Hf3Zr2SSe9 [Cm]
functional: HSE12
calculated smallest direct gap: 1.511 eV